1. amorphous InGaZnO₄ with a low mass density of 5.53 g cm⁻³, O atom (neighbours Ga at 1.83 Å (which has 4 O), Zn at 1.99 Å (4 O), In at 2.06 Å (4 O); 2.72 Å from the defect) at an O vacancy (charge +1; the missing O was bonded to 3 In; nearest metals In at 1.9 Å, In at 2.0 Å, In at 2.6 Å, Ga at 2.9 Å and In at 3.1 Å): HSE06 on r2SCAN geometries (remark: not checked against measurements; a learned potential made the glass; this form is never the stable one in HSE06) ¹⁷O isotropic hyperfine coupling constant -45.2 MHz, principal ¹⁷O HFCC (smallest in magnitude) -29.5 MHz, ¹⁷O hyperfine tensor eigenvalue of second-largest magnitude -29.9 MHz, largest-magnitude ¹⁷O A-tensor principal component -76.3 MHz